* O7SnSr3Ti in I4mm: r2SCAN+rVV10 mean electron mass 0.69 electron masses
* MgSn2O3 in C2/m, -2% biaxial strain in the (001) plane: LDA mean electron mass 0.64 electron masses
* SSe2 in P2_1, (001) biaxial strain, ε = -2.4%: rev-vdW-DF2 (remark: doubtful: it relaxed to a cell whose proportions differ from the given one's by over 8%) mean electron mass 0.33 electron masses
* COSe in R3m: rVV10 (remark: doubtful) mean electron mass 1.27 electron masses
* Ga7InS3Se5 in P3m1: rev-vdW-DF2 mean electron mass 0.13 electron masses
* Cs3TaO4 in Imm2: r²SCAN mean electron mass 0.52 electron masses
* Al3N7Sc4 in R3m: r²SCAN mean electron mass 0.41 electron masses
* BaBrSbSr in R3m: TASK mean electron mass 0.46 electron masses
* Ne in Im-3m, +1% biaxial strain in the (001) plane: GLLB-SC mean electron mass 0.82 electron masses [observed: unstrained Ne (solid, Fm-3m): electron mass = 0.5 m_e (from Wannier series of CH3I impurity, impurity exciton spectra)]
* AsAuCs3Rb2Sb in R3m: r²SCAN mean electron mass 0.23 electron masses
* AlAs2BGaP in P1, P1 ordered phase, 56% dissimilar pairs: PBEsol (remark: doubtful: it relaxed to a cell whose proportions differ from the given one's by over 8%) mean electron mass 0.45 electron masses
* O6PbSiTe in P-6c2: mBJ mean electron mass 0.56 electron masses
* C6H2B2Cl2Se4 in P-1, (001) biaxial strain, ε = -1%: LDA mean electron mass 1.34 electron masses
* BaSrLi2S2F2 in P4mm: LDA mean electron mass 0.56 electron masses
* C14H14Cl2HgN2O in P-1: vdW-DF3-opt1 (remark: doubtful) mean electron mass 3.49 electron masses
* Pb4S5Zn in I4: HSE06 mean electron mass 0.27 electron masses
* Ge4PbSi10Sn in Amm2, (010) biaxial strain, ε = -0.75%: PBEsol (remark: doubtful: the gap is so narrow that the bands may be inverted) mean electron mass 0.19 electron masses
* α-cristobalite GeO2 in P4_12_12: r²SCAN mean electron mass 0.45 electron masses
* C7H7NO3Te in P-1: r2SCAN+D3(BJ) mean electron mass 2.97 electron masses
* cubic BaO3Ti, (001) biaxial strain, ε = -0.8%: LDA mean electron mass 0.56 electron masses [observed: unstrained BaO3Ti (phase not stated): electron mass = 10 m_e (smallest effective mass, slightly oxygen-deficient)]
* BiHf2NaO6 in C2/m, fixed NaBiTi2O6 cell: HSE06 mean electron mass 1.35 electron masses
* C8H8N2O2 in C2/c: OFR2 mean electron mass 2.39 electron masses
* S3Sc2 in Fddd, -0.8% uniaxial strain parallel to [001]: r²SCAN (remark: doubtful) mean electron mass 0.48 electron masses
* Sn2BiNbO6 in R3: AK13 mean electron mass 2.37 electron masses
* C34H16 in P21/c, -0.75% biaxial strain in the (001) plane: r2SCAN+rVV10 mean electron mass 1.21 electron masses
* Br2Cl4Rb2Se in I4/mmm, fixed Rb2SCl4Br2 cell: r²SCAN mean electron mass 0.46 electron masses
* C5H5Cl3Ti in P2_1/m, at a pressure of 2 GPa: rVV10 (remark: doubtful) mean electron mass 3.30 electron masses
* In2Ga2AlSb5 in C2221: r²SCAN mean electron mass 0.03 electron masses
* As2BGa2P in Imm2, (001) biaxial strain, ε = +3%: r²SCAN mean electron mass 0.29 electron masses
* PbGe4SiN8 in I-4: PBEsol mean electron mass 0.19 electron masses
* O8P2Zn3 in P-1, -2.25% uniaxial strain parallel to [010]: r²SCAN mean electron mass 0.43 electron masses
* GaSbSe in Cm, at a pressure of 1 GPa: GLLB-SC mean electron mass 0.57 electron masses